Crystal & Space group & System & observed & Method & Result \\
\hline
Ag₂BaSnS₄ & I222, no. 23 & - & band gap = 1.88 eV (orthorhombic, single crystal) & HSE06 & computed band gap 1.22 eV \\
Cs₂Pt₃S₄ & Fmmm, no. 69 & - & - & r2SCAN+rVV10 & computed direct band gap 1.88 eV \\
Cs₄AgBiSe & R3m, no. 160 & - & - & HSE06 & computed direct band gap 1.07 eV \\
double perovskite Ba2CdWO6 & Fm-3m & - & - & r2SCAN+U & computed direct band gap 3.80 eV \\
Tl₂Au₂P₂Se₆ & C2/m, no. 12 & - & - & r2SCAN+rVV10 & magnetic moment 0.00 μB per atom \\
ScTa₄C₃F & P3̄m1, no. 164 & - & - & r²SCAN & atomic volume 13.0 Å³/atom \\
Na₃InThO₅ & Cm, no. 8 & compare: mixture & - & PBE against the same mixture & PBE energy relative to the mixture of competing phases 62 meV atom⁻¹ \\
FeAuF6 & Fm-3m & transition: Curie & - & PBE+U linear response, mean field & MFA Curie temperature from linear-response Jij 906 K \\
LiMnPO₅ & R32, no. 155 & - & - & r2SCAN+U & magnetic moment 0.00 μB per atom \\
ScV6Ge4Si2 & P6/mmm & - & - & r²SCAN & density ρ 6.05 g/cm^3; cohesive energy per atom 4.85 eV atom⁻¹; D(EF) 0.26 per eV per atom \\
Li₂BaGeS₄ & I4̄2m, no. 121 & - & - & r2SCANh & magnetic moment 0.00 μB per atom \\
NpCoP & P6̄m2, no. 187 & - & - & r²SCAN & magnetic moment 1.01 μB per atom \\